Calculated properties

Hf2MoSi2 (P4/mbm), (310) face by r2SCAN -> work function φ 4.33 eV
PtCrO4 (I41md) by HSE06 -> cell volume per atom 10.0 Å³ per atom
strontium oxide chloride (P63mc) by r2SCAN -> ρ_calc 3.41 g cm⁻³, energy above the convex hull of competing phases -50 meV/atom, E_coh 4.55 eV per atom [experiment: density = 3.44 g/cm³ (hexagonal, directly measured density)]
GeMoO2 (R-3m) by r2SCAN -> magnetization M 0.00 Bohr magnetons per atom